Ba8IrAg2Au [P2/m] by DFT (r2SCAN) -> C44 8.9 GPa, C55 10.3 GPa, C66 7.5 GPa, C15 -0.1 GPa, C25 1.6 GPa, C35 -0.4 GPa
Ba2LaGeS5 [Cmc21, No. 36] by r2SCAN+rVV10 -> C11 120 GPa, C12 29.1 GPa, C13 31.0 GPa, C22 58.0 GPa, C23 29.7 GPa, C33 50.6 GPa
triple perovskite LiBa3Os2O9 by DFT (r2SCAN) -> C11 142 GPa, C12 81.1 GPa, C13 51.0 GPa, C33 194 GPa, C44 33.3 GPa
BaLa3Ti4O12 [P1, No. 1] by r2SCAN+U -> C45 0.7 GPa, C46 1.3 GPa, C56 3.9 GPa